tetragonal MnRh<sub>2</sub>In (P4/mmm, No. 123), (001)-plane biaxial strain: -2% by r2SCAN+SOC -> density of states within about 0.2 eV of the Fermi energy 0.453 states/eV per atom, maximum local spin moment 3.935 μ_B, largest magnitude of the atomic orbital moment μ<sub>L</sub> 0.015 μ_B